Relaxed structures from a DFT study of S on C's site next to interstitial F in SiC (P63mc)

They can include metastable forms and reference structures, such as a clean host or a free molecule. Learned potentials proposed many of the starting structures, and made any amorphous part.

A periodic cell (C199FSSi200, charge +1), relaxed in HSE06:
401
Lattice="15.3642 0 0 -7.6821 13.3058 0 0 0 20.1129" pbc="T T T"
Si 6.146 0.001 -0.001
Si 7.681 2.663 -0.001
Si 6.146 5.323 -0.001
Si 9.217 5.323 -0.001
Si -4.61 7.983 -0.002
Si -1.537 7.984 -0.001
Si 1.537 7.983 -0.001
Si 4.61 7.982 -0.001
Si 7.682 7.982 -0.001
Si -3.073 10.644 -0.001
Si -0.001 10.645 0
C 3.078 0 1.872
C 6.147 0.001 1.884
C 9.216 0.001 1.881
C -1.538 2.664 1.876
C 1.54 2.663 1.877
C 4.612 2.663 1.881
C 7.682 2.663 1.884
C 10.75 2.664 1.877
C 0.003 5.327 1.873
C 3.075 5.324 1.881
C 6.146 5.323 1.885
C 9.218 5.323 1.885
C 12.287 5.326 1.876
C -4.61 7.983 1.883
C -1.536 7.985 1.883
C 1.537 7.984 1.884
C 4.61 7.983 1.884
C 7.682 7.983 1.885
C -3.072 10.645 1.883
C 0 10.645 1.885
C 3.072 10.643 1.881
C 6.145 10.64 1.877
C 9.22 10.64 1.876
C -7.68 13.304 1.876
C 4.605 13.304 1.871
Si 0.003 1.776 2.498
Si 3.077 1.773 2.504
Si 6.146 1.775 2.511
Si 9.217 1.775 2.509
Si 12.285 1.774 2.491
Si -1.536 4.447 2.491
Si 1.537 4.44 2.504
Si 4.609 4.436 2.512
Si 7.682 4.436 2.513
Si 10.755 4.437 2.508
Si -3.073 7.099 2.508
Si 0.001 7.099 2.509
Si 3.073 7.097 2.511
Si 6.146 7.096 2.513
Si 9.218 7.097 2.512
Si -4.608 9.757 2.508
Si -1.536 9.758 2.511
Si 1.536 9.757 2.511
Si 4.609 9.756 2.509
Si 7.683 9.757 2.508
Si -6.135 12.414 2.491
Si -3.071 12.419 2.509
Si -0.001 12.419 2.511
Si 3.068 12.416 2.5
Si 6.142 12.414 2.491
C 0.001 1.775 4.388
C 3.08 1.771 4.391
C 6.147 1.774 4.403
C 9.216 1.774 4.403
C 12.28 1.772 4.376
C 1.537 4.444 4.391
C 4.609 4.436 4.405
C 7.682 4.436 4.406
C 10.756 4.436 4.404
C -1.536 4.46 4.372
C -3.073 7.102 4.4
C 0.001 7.101 4.4
C 3.073 7.099 4.403
C 6.146 7.097 4.406
C 9.219 7.097 4.405
C -4.605 9.755 4.4
C -1.535 9.759 4.404
C 1.535 9.758 4.403
C 4.608 9.756 4.403
C 7.683 9.758 4.404
C -6.124 12.407 4.372
C -3.068 12.418 4.4
C -0.001 12.418 4.403
C 3.063 12.414 4.391
C 6.138 12.411 4.376
Si 3.079 -0.001 5.019
Si 6.146 0 5.022
Si 9.214 -0.001 5.019
Si -1.552 2.691 4.951
Si 1.55 2.67 5.005
Si 4.611 2.66 5.023
Si 7.68 2.662 5.024
Si 10.751 2.66 5.017
Si -3.072 5.331 5.015
Si 0.002 5.328 5.019
Si 3.072 5.325 5.023
Si 6.145 5.322 5.025
Si 9.218 5.323 5.024
Si -4.608 7.985 5.022
Si -1.535 7.986 5.022
Si 1.536 7.985 5.022
Si 4.609 7.982 5.024
Si 7.682 7.983 5.024
Si -6.138 10.641 5.015
Si -3.07 10.645 5.022
Si -0.001 10.645 5.023
Si 3.07 10.642 5.019
Si 6.143 10.642 5.017
Si -7.664 13.278 4.951
Si 4.597 13.299 4.981
C 13.764 2.726 6.805
C 7.707 13.219 6.805
C 1.59 2.693 6.867
C 4.622 2.66 6.912
C 7.682 2.661 6.913
C 10.742 2.66 6.916
C -3.077 5.34 6.907
C 0 5.329 6.907
C 3.078 5.334 6.912
C 6.146 5.323 6.913
C 9.218 5.323 6.913
C -4.607 7.985 6.91
C -1.536 7.987 6.911
C 1.536 7.987 6.911
C 4.609 7.984 6.913
C 7.682 7.983 6.913
C -6.133 10.632 6.907
C -3.07 10.644 6.911
C 0 10.645 6.912
C 3.07 10.646 6.91
C 6.138 10.635 6.916
C -4.603 13.303 6.907
C -1.534 13.304 6.911
C 1.536 13.304 6.91
C 4.605 13.303 6.88
Si 13.87 0.912 7.262
Si 1.529 0.894 7.526
Si 4.61 0.885 7.536
Si 7.679 0.887 7.536
Si 10.75 0.884 7.525
Si 0.002 3.539 7.527
Si 6.148 3.549 7.539
Si 3.09 3.558 7.524
Si 9.21 3.55 7.539
Si 12.272 3.57 7.505
Si -1.531 6.215 7.536
Si 1.535 6.212 7.536
Si 4.611 6.212 7.539
Si 7.681 6.209 7.539
Si 10.752 6.217 7.535
Si -3.071 8.872 7.538
Si 0 8.872 7.539
Si 3.071 8.868 7.536
Si 6.143 8.863 7.539
Si 9.224 8.864 7.535
Si -4.602 11.535 7.536
Si -1.536 11.532 7.539
Si 1.532 11.529 7.537
Si 4.604 11.53 7.525
Si 7.69 11.505 7.505
F -0.068 1.735 8.223
C 4.631 0.888 9.435
C 7.668 0.891 9.432
C 10.706 0.884 9.438
C 9.216 3.549 9.434
C 3.081 3.553 9.428
C 6.148 3.551 9.433
C 12.272 3.579 9.424
C -1.54 6.226 9.437
C 1.548 6.228 9.435
C 4.612 6.21 9.433
C 7.68 6.209 9.433
C 10.745 6.219 9.431
C -3.073 8.871 9.434
C 0 8.872 9.435
C 3.069 8.857 9.432
C 6.145 8.869 9.434
C 9.222 8.858 9.431
C -4.597 11.521 9.437
C -1.535 11.531 9.435
C 1.529 11.528 9.436
C 4.581 11.492 9.438
C 7.699 11.5 9.424
S 13.725 0.829 9.502
C 1.633 0.856 9.473
C 0.021 3.648 9.473
Si 1.558 2.674 10.072
Si 4.614 2.663 10.054
Si 7.677 2.664 10.057
Si 10.741 2.669 10.065
Si 3.077 5.326 10.054
Si 6.145 5.323 10.055
Si 9.214 5.326 10.056
Si -3.087 5.364 10.056
Si 0.015 5.393 10.085
Si -4.607 7.985 10.057
Si -1.539 7.995 10.059
Si 1.535 7.987 10.058
Si 4.609 7.978 10.057
Si 7.682 7.978 10.056
Si -6.118 10.612 10.056
Si -3.065 10.638 10.059
Si -0.008 10.64 10.059
Si 3.04 10.603 10.062
Si 6.145 10.629 10.065
Si -4.541 13.284 10.085
Si -1.534 13.303 10.058
Si 1.484 13.299 10.062
Si -1.535 2.939 10.155
Si 4.326 13.142 10.196
Si -7.442 13.169 10.155
C 6.146 -0.001 11.946
C 4.61 2.661 11.942
C 7.681 2.661 11.943
C 10.751 2.662 11.945
C -3.074 5.328 11.945
C 3.073 5.324 11.942
C 6.145 5.322 11.941
C 9.217 5.323 11.941
C -4.61 7.984 11.943
C -1.537 7.987 11.947
C 1.535 7.985 11.946
C 4.608 7.983 11.943
C 7.682 7.983 11.941
C -6.142 10.641 11.945
C -3.07 10.643 11.947
C -0.002 10.644 11.947
C 6.144 10.641 11.945
C -1.541 2.681 11.98
C 1.543 2.665 11.953
C 0.001 5.343 11.967
C 3.065 10.64 11.95
C -7.668 13.293 11.979
C -4.592 13.297 11.967
C 1.528 13.302 11.95
C 4.572 13.285 12.009
Si 0.016 1.784 12.586
Si 3.083 1.773 12.582
Si 6.145 1.774 12.575
Si 9.209 1.774 12.579
Si 12.271 1.782 12.593
Si 1.54 4.445 12.582
Si 4.61 4.436 12.572
Si 7.68 4.436 12.573
Si 10.751 4.442 12.577
Si -1.536 4.471 12.611
Si -3.074 7.105 12.578
Si 0 7.111 12.59
Si 3.072 7.097 12.575
Si 6.145 7.095 12.573
Si 9.218 7.097 12.573
Si -4.603 9.753 12.578
Si -1.537 9.757 12.579
Si 1.528 9.752 12.582
Si 4.604 9.75 12.579
Si 7.686 9.751 12.577
Si -6.115 12.402 12.611
Si -3.061 12.412 12.59
Si -0.009 12.415 12.582
Si 3.032 12.396 12.628
Si 6.142 12.398 12.593
C -0.001 1.774 14.467
C 3.074 1.773 14.469
C 6.145 1.773 14.465
C 9.217 1.772 14.467
C 12.289 1.774 14.471
C -1.538 4.443 14.483
C 1.536 4.437 14.469
C 4.609 4.435 14.463
C 7.682 4.435 14.463
C 10.755 4.436 14.465
C -3.073 7.098 14.467
C -0.001 7.103 14.475
C 3.072 7.097 14.465
C 6.145 7.097 14.463
C 9.218 7.097 14.463
C -4.608 9.757 14.467
C -1.537 9.758 14.468
C 1.534 9.757 14.47
C 4.607 9.758 14.467
C 7.682 9.758 14.465
C -6.14 12.415 14.483
C -3.068 12.416 14.475
C -0.003 12.418 14.47
C 3.06 12.412 14.494
C 6.144 12.418 14.471
Si 0.001 -0.001 15.094
Si 3.08 0.001 15.097
Si 6.146 0.001 15.093
Si 9.208 0.001 15.101
Si -1.537 2.663 15.094
Si 1.54 2.664 15.091
Si 4.611 2.663 15.088
Si 7.679 2.662 15.088
Si 10.75 2.664 15.092
Si 0.004 5.329 15.097
Si 3.075 5.324 15.088
Si 6.145 5.322 15.086
Si 9.216 5.323 15.087
Si 12.286 5.328 15.095
Si -4.61 7.983 15.089
Si -1.538 7.986 15.093
Si 1.537 7.984 15.093
Si 4.609 7.981 15.088
Si 7.681 7.981 15.087
Si -3.071 10.643 15.093
Si -0.002 10.644 15.093
Si 3.068 10.636 15.101
Si 6.145 10.64 15.092
Si 9.22 10.638 15.095
Si 4.605 13.304 15.096
C 0 0 16.972
C 3.075 0 16.976
C 6.146 0.001 16.975
C 9.215 0.001 16.979
C 12.29 0 16.974
C -1.537 2.662 16.972
C 1.536 2.662 16.971
C 4.61 2.662 16.971
C 7.681 2.662 16.971
C 10.753 2.662 16.972
C -3.075 5.324 16.974
C 0.001 5.324 16.976
C 3.074 5.323 16.971
C 6.146 5.323 16.969
C 9.217 5.323 16.969
C -4.61 7.983 16.971
C -1.538 7.985 16.975
C 1.537 7.984 16.975
C 4.609 7.983 16.971
C 7.682 7.983 16.969
C -6.146 10.642 16.974
C -3.073 10.644 16.974
C -0.001 10.645 16.975
C 3.072 10.641 16.979
C 6.145 10.643 16.972
Si 1.538 0.888 17.601
Si 4.611 0.889 17.602
Si 7.68 0.89 17.605
Si 10.752 0.888 17.602
Si 13.827 0.887 17.601
Si 0.001 3.55 17.601
Si 3.074 3.549 17.6
Si 6.146 3.55 17.6
Si 9.216 3.55 17.6
Si 12.29 3.55 17.601
Si -1.537 6.211 17.602
Si 1.539 6.211 17.602
Si 4.61 6.209 17.6
Si 7.681 6.209 17.6
Si 10.752 6.211 17.601
Si -3.074 8.87 17.603
Si 0 8.87 17.603
Si 3.073 8.868 17.605
Si 6.146 8.868 17.6
Si 9.218 8.868 17.601
Si -4.608 11.531 17.602
Si -1.537 11.532 17.603
Si 1.534 11.531 17.605
Si 4.608 11.529 17.602
Si 7.682 11.53 17.601
C 1.537 0.888 19.488
C 4.611 0.889 19.489
C 7.681 0.889 19.492
C 10.753 0.888 19.488
C 13.827 0.887 19.488
C 0.001 3.549 19.488
C 3.074 3.549 19.488
C 6.146 3.55 19.49
C 9.216 3.55 19.489
C 12.29 3.549 19.488
C -1.537 6.211 19.489
C 1.539 6.211 19.489
C 4.61 6.21 19.49
C 7.681 6.209 19.49
C 10.752 6.21 19.489
C -3.074 8.87 19.492
C 0 8.871 19.492
C 3.074 8.869 19.492
C 6.146 8.868 19.489
C 9.218 8.868 19.489
C -4.609 11.531 19.489
C -1.536 11.532 19.492
C 1.536 11.532 19.493
C 4.609 11.53 19.488
C 7.682 11.53 19.488
Si 0.001 0 20.106
Si 3.076 0.001 20.105
Si 9.217 0.001 20.11
Si 12.289 -0.001 20.103
Si -1.537 2.663 20.106
Si 1.538 2.662 20.107
Si 4.611 2.663 20.11
Si 10.752 2.663 20.107
Si 0.002 5.325 20.105
Si 3.075 5.323 20.11
Si 12.289 5.325 20.107
Si -6.145 10.642 20.107
Si 3.073 10.643 20.11
Si 6.146 10.641 20.107

A periodic cell (C199FSSi200, net moment 1 μB), relaxed in HSE06:
401
Lattice="15.3642 0 0 -7.6821 13.3058 0 0 0 20.1129" pbc="T T T"
Si 6.146 0 -0.001
Si 9.218 0 -0.001
Si 7.682 2.663 -0.002
Si 6.147 5.324 -0.002
Si 9.217 5.324 -0.002
Si -4.611 7.984 -0.001
Si 4.611 7.984 -0.001
Si 7.682 7.984 -0.001
Si -3.074 10.644 -0.001
Si 0 10.645 0
Si 3.073 10.644 -0.001
C 6.146 0 1.883
C 9.218 0 1.883
C 1.539 2.661 1.876
C 4.614 2.663 1.876
C 7.682 2.663 1.883
C 10.75 2.663 1.876
C 13.825 2.661 1.876
C 0 5.327 1.871
C 3.077 5.325 1.876
C 6.147 5.324 1.884
C 9.217 5.324 1.884
C 12.287 5.326 1.876
C -4.611 7.984 1.884
C -1.538 7.985 1.881
C 1.538 7.985 1.881
C 4.611 7.984 1.884
C 7.682 7.984 1.885
C -6.146 10.643 1.882
C -3.073 10.644 1.884
C 0 10.645 1.884
C 3.073 10.644 1.884
C 6.146 10.643 1.882
C -4.607 13.302 1.873
C 4.607 13.302 1.873
C 7.682 13.303 1.878
Si 0 1.772 2.501
Si 3.082 1.769 2.493
Si 6.147 1.774 2.509
Si 9.217 1.774 2.509
Si 12.282 1.769 2.493
Si -1.538 4.442 2.493
Si 1.538 4.442 2.493
Si 4.611 4.435 2.508
Si 7.682 4.436 2.513
Si 10.754 4.435 2.508
Si -3.074 7.098 2.51
Si 0 7.102 2.502
Si 3.074 7.098 2.51
Si 6.146 7.097 2.514
Si 9.218 7.097 2.514
Si -4.609 9.758 2.513
Si -1.537 9.759 2.512
Si 1.537 9.759 2.512
Si 4.609 9.758 2.513
Si 7.682 9.758 2.514
Si -6.143 12.417 2.506
Si -3.072 12.418 2.51
Si 0 12.419 2.512
Si 3.072 12.418 2.51
Si 6.143 12.417 2.506
C 0 1.775 4.39
C 3.093 1.763 4.374
C 6.15 1.772 4.4
C 9.214 1.772 4.4
C 12.271 1.763 4.374
C -1.54 4.447 4.376
C 1.539 4.447 4.376
C 4.611 4.434 4.401
C 7.682 4.435 4.405
C 10.753 4.434 4.401
C -3.074 7.1 4.402
C 0 7.107 4.392
C 3.074 7.1 4.402
C 6.146 7.097 4.406
C 9.219 7.097 4.406
C -4.608 9.757 4.404
C -1.536 9.759 4.402
C 1.536 9.759 4.402
C 4.608 9.757 4.404
C 7.682 9.758 4.406
C -6.139 12.416 4.393
C -3.07 12.417 4.401
C 0 12.419 4.402
C 3.07 12.417 4.401
C 6.139 12.416 4.393
Si 1.568 2.663 4.96
Si 4.616 2.657 5.018
Si 7.682 2.66 5.023
Si 10.748 2.657 5.018
Si 13.797 2.663 4.96
Si -3.075 5.326 5.016
Si 0 5.336 4.99
Si 3.075 5.326 5.016
Si 6.146 5.323 5.025
Si 9.218 5.323 5.025
Si -4.609 7.985 5.027
Si -1.537 7.988 5.022
Si 1.537 7.988 5.022
Si 4.609 7.985 5.027
Si 7.682 7.985 5.028
Si -6.143 10.645 5.025
Si -3.072 10.645 5.025
Si 0 10.646 5.023
Si 3.071 10.645 5.025
Si 6.143 10.645 5.025
Si -4.606 13.303 5.022
Si -1.535 13.304 5.024
Si 1.535 13.304 5.024
Si 4.606 13.303 5.022
Si 7.682 13.293 5.009
C 1.623 2.688 6.81
C 13.741 2.688 6.81
C 4.627 2.657 6.908
C 7.682 2.659 6.91
C 10.737 2.657 6.907
C 0 5.328 6.882
C 3.081 5.333 6.908
C 6.147 5.323 6.913
C 9.217 5.323 6.913
C 12.283 5.333 6.908
C -4.608 7.985 6.914
C -1.535 7.985 6.909
C 1.535 7.985 6.909
C 4.608 7.985 6.914
C 7.682 7.984 6.914
C -6.139 10.636 6.913
C -3.07 10.644 6.911
C 0 10.647 6.907
C 3.07 10.644 6.911
C 6.139 10.636 6.913
C 7.682 13.249 6.871
C -4.604 13.304 6.908
C -1.534 13.304 6.911
C 1.534 13.304 6.911
C 4.604 13.304 6.908
Si 0 3.503 7.301
Si 1.526 0.896 7.532
Si 4.61 0.881 7.539
Si 7.682 0.885 7.54
Si 10.754 0.881 7.539
Si 13.838 0.895 7.532
Si 6.153 3.548 7.538
Si 9.211 3.548 7.538
Si 3.1 3.558 7.509
Si 12.264 3.558 7.509
Si -1.54 6.212 7.53
Si 1.54 6.212 7.53
Si 4.613 6.216 7.541
Si 7.682 6.211 7.541
Si 10.751 6.216 7.541
Si -3.072 8.873 7.545
Si 0 8.877 7.539
Si 3.071 8.873 7.545
Si 6.143 8.869 7.542
Si 9.221 8.869 7.542
Si -4.606 11.533 7.539
Si -1.535 11.531 7.54
Si 1.535 11.531 7.54
Si 4.606 11.533 7.539
Si 7.682 11.515 7.527
F 0 1.871 8.229
C 4.626 0.882 9.438
C 7.682 0.888 9.435
C 10.738 0.882 9.438
C 3.109 3.549 9.424
C 12.255 3.549 9.424
C 6.157 3.551 9.432
C 9.207 3.551 9.432
C -1.582 6.249 9.423
C 1.582 6.249 9.423
C 4.614 6.211 9.434
C 7.682 6.211 9.434
C 10.75 6.211 9.434
C -3.076 8.881 9.437
C 0 8.89 9.428
C 3.076 8.881 9.437
C 6.146 8.868 9.435
C 9.218 8.868 9.435
C -4.599 11.514 9.436
C -1.536 11.533 9.435
C 1.535 11.533 9.435
C 4.599 11.514 9.436
C 7.682 11.523 9.429
C 1.61 0.821 9.473
C 13.755 0.821 9.473
S 0 3.721 9.539
Si 4.645 2.654 10.058
Si 7.682 2.66 10.057
Si 10.719 2.654 10.058
Si 3.085 5.331 10.061
Si 6.149 5.326 10.056
Si 9.215 5.326 10.056
Si 12.279 5.331 10.061
Si -4.608 7.987 10.057
Si -1.534 8.013 10.073
Si 1.534 8.013 10.073
Si 4.608 7.987 10.057
Si 7.682 7.984 10.055
Si -6.143 10.64 10.054
Si -3.069 10.641 10.058
Si 3.068 10.641 10.058
Si 6.143 10.64 10.054
Si 0 10.652 10.057
Si -4.558 13.262 10.085
Si -1.527 13.302 10.059
Si 1.527 13.302 10.059
Si 4.558 13.262 10.085
Si 7.682 13.285 10.071
Si 1.761 2.531 10.153
Si 13.604 2.531 10.153
Si 0 5.783 10.246
C 6.149 -0.001 11.948
C 9.215 -0.001 11.948
C 4.617 2.66 11.947
C 7.682 2.661 11.944
C 10.747 2.66 11.947
C -3.073 5.324 11.945
C 3.073 5.324 11.945
C 6.146 5.322 11.942
C 9.218 5.322 11.942
C 4.611 7.984 11.943
C 7.682 7.984 11.942
C 10.753 7.984 11.943
C -6.144 10.644 11.943
C -3.071 10.648 11.947
C 0 10.646 11.947
C 3.071 10.648 11.947
C 6.144 10.644 11.943
C 1.559 2.651 11.981
C 13.805 2.651 11.981
C 0 5.342 12.031
C -1.551 8 11.959
C 1.55 8 11.959
C -4.591 13.294 11.967
C 4.591 13.294 11.967
C 7.682 13.3 11.954
Si 0 1.763 12.583
Si 3.102 1.757 12.604
Si 6.152 1.771 12.577
Si 9.212 1.771 12.577
Si 12.262 1.757 12.604
Si -1.543 4.442 12.594
Si 1.543 4.442 12.594
Si 4.613 4.436 12.574
Si 7.682 4.435 12.572
Si 10.751 4.436 12.574
Si -3.076 7.107 12.578
Si 0 7.138 12.587
Si 3.076 7.107 12.578
Si 6.146 7.098 12.57
Si 9.218 7.098 12.57
Si -4.606 9.757 12.572
Si -1.541 9.764 12.582
Si 1.541 9.764 12.582
Si 4.606 9.757 12.572
Si 7.682 9.758 12.571
Si -6.14 12.412 12.58
Si -3.061 12.412 12.587
Si 0 12.417 12.576
Si 3.061 12.412 12.587
Si 6.139 12.412 12.58
C 0 1.775 14.468
C 3.08 1.77 14.482
C 6.147 1.773 14.467
C 9.217 1.773 14.467
C 12.284 1.77 14.482
C -1.541 4.436 14.476
C 1.541 4.436 14.476
C 4.61 4.435 14.465
C 7.682 4.435 14.463
C 10.754 4.435 14.465
C -3.073 7.096 14.469
C 0 7.112 14.482
C 3.073 7.096 14.469
C 6.146 7.097 14.462
C 9.218 7.097 14.462
C -4.608 9.758 14.465
C -1.536 9.762 14.472
C 1.536 9.762 14.472
C 4.608 9.758 14.465
C 7.682 9.758 14.463
C -6.144 12.418 14.469
C -3.068 12.416 14.475
C 0 12.419 14.468
C 3.068 12.416 14.475
C 6.144 12.418 14.469
Si 6.148 -0.001 15.091
Si 9.216 -0.001 15.091
Si 1.539 2.661 15.092
Si 4.615 2.663 15.093
Si 7.682 2.662 15.087
Si 10.749 2.663 15.093
Si 13.825 2.661 15.092
Si 0 5.331 15.087
Si 3.077 5.325 15.091
Si 6.147 5.324 15.084
Si 9.217 5.324 15.084
Si 12.287 5.325 15.091
Si -4.61 7.984 15.086
Si -1.537 7.989 15.093
Si 1.537 7.989 15.093
Si 4.61 7.984 15.086
Si 7.682 7.984 15.083
Si -6.145 10.642 15.086
Si -3.072 10.643 15.091
Si 0 10.647 15.092
Si 3.072 10.643 15.091
Si 6.145 10.642 15.086
Si -4.605 13.3 15.094
Si 4.605 13.3 15.094
Si 7.682 13.303 15.088
C 0 0 16.971
C 6.147 0.001 16.975
C 9.217 0.001 16.975
C -1.537 2.661 16.973
C 1.537 2.661 16.973
C 4.611 2.662 16.974
C 7.682 2.662 16.971
C 10.753 2.662 16.974
C -3.075 5.323 16.974
C 0 5.324 16.972
C 3.075 5.323 16.974
C 6.146 5.323 16.969
C 9.218 5.323 16.969
C -4.61 7.984 16.971
C -1.539 7.986 16.977
C 1.539 7.986 16.977
C 4.61 7.984 16.971
C 7.682 7.984 16.969
C -6.146 10.644 16.971
C -3.073 10.644 16.975
C 0 10.646 16.976
C 3.073 10.644 16.975
C 6.146 10.644 16.971
C -4.609 13.304 16.976
C 4.608 13.304 16.976
Si 1.537 0.886 17.6
Si 4.611 0.887 17.601
Si 7.682 0.888 17.602
Si 10.753 0.887 17.601
Si 13.828 0.886 17.6
Si 0 3.55 17.599
Si 3.074 3.549 17.6
Si 12.29 3.549 17.6
Si 6.147 3.55 17.6
Si 9.217 3.55 17.6
Si -1.538 6.212 17.599
Si 1.537 6.212 17.599
Si 4.611 6.211 17.6
Si 7.682 6.211 17.599
Si 10.753 6.211 17.6
Si -3.075 8.871 17.603
Si 0 8.872 17.602
Si 3.075 8.871 17.603
Si 6.146 8.87 17.599
Si 9.218 8.87 17.599
Si -4.61 11.529 17.601
Si -1.537 11.532 17.603
Si 1.537 11.532 17.603
Si 4.61 11.529 17.601
Si 7.682 11.53 17.599
C 1.537 0.886 19.488
C 4.61 0.888 19.489
C 7.682 0.888 19.492
C 10.754 0.888 19.489
C 13.828 0.886 19.488
C 0 3.549 19.487
C 3.074 3.549 19.488
C 12.29 3.549 19.488
C 6.147 3.551 19.489
C 9.217 3.551 19.489
C -1.538 6.211 19.488
C 1.538 6.211 19.488
C 4.612 6.211 19.489
C 7.682 6.211 19.49
C 10.752 6.211 19.489
C -3.075 8.871 19.492
C 0 8.871 19.492
C 3.075 8.871 19.492
C 6.147 8.87 19.49
C 9.218 8.87 19.49
C -4.61 11.53 19.49
C -1.537 11.532 19.492
C 1.537 11.532 19.492
C 4.61 11.53 19.49
C 7.682 11.531 19.489
Si -1.537 2.661 20.106
Si 1.537 2.661 20.106
Si 4.612 2.663 20.107
Si 10.752 2.663 20.107
Si 0 5.325 20.103
Si 3.075 5.324 20.106
Si 12.289 5.324 20.106
Si -1.538 7.985 20.11
Si 1.538 7.985 20.11
Si -6.146 10.643 20.111
Si 6.146 10.643 20.111
Si -7.682 13.304 20.108
Si -4.608 13.304 20.106
Si 4.608 13.304 20.106
